Simulation summary

MPB, on r²SCAN with the gap of HSE06 run on rhombohedral AlGaO3 (space group #148) finished: minimum wavelength for anomalous GVD in a waveguide = 519 nm
r²SCAN+rVV10 run on orthorhombic AlCdSbTe (space group #31) finished: modulus of rigidity = 21 GPa, E-modulus = 56 GPa
r²SCAN run on monoclinic P4PdPt(0 0 1) surface (space group #14) finished: surface energy γ = 1.37 J m-2
Meep, on r²SCAN run on rhombohedral BIr3 (space group #167) finished: 248 nm extinction ratio as a wire-grid polarizer = 33.5 dB, wire grid polarizer transmission (248 nm) = 44 %
GW (G₀W₀@r²SCAN) run on ScAlO3 (space group R-3) finished: calculated energy band gap = 7.56 eV
an independent-particle absorption spectrum (r²SCAN+rVV10, shifted to HSE06's gap) run on Li2Mg4InGa3Al2Te10 (space group P2), gap: HSE06, wavelength: 589, thickness: 500 finished: calculated absorption onset relative to the band gap = 0.53 eV, refractive index at 589 nm = 2.90, optical anisotropy Δn (589 nm) = 0.052
r²SCAN, for the best-conducting or the mean polarisation run on tetragonal AsCuOTm (space group #129) finished: lowest plasmon energy (best-conducting or mean polarization) = 1.94 eV
r²SCAN run on orthorhombic AlDyPt (space group #62) finished: ρph(300 K) along the best-conducting direction (r2SCAN) = 27.65 uOhm cm
r²SCAN run on tetragonal LaN (space group #107) finished: formation energy = -1.53 eV/atom [lab value: LaN (NaCl type, Fm-3m): formation enthalpy = -72 kcal/mol, or -1.56 eV/atom]
GGA-PBEsol run on orthorhombic As3Lu4Se (space group #65) finished: formation energy = -1.57 eV/atom
r²SCAN+rVV10 run on monoclinic Bi6Sb2SeSn (space group #5) finished: magnetization M = 0.00 μ_B/atom
r²SCAN run on Pd2AgHg (space group P4/mmm), (101) surface finished: electron work function = 4.55 eV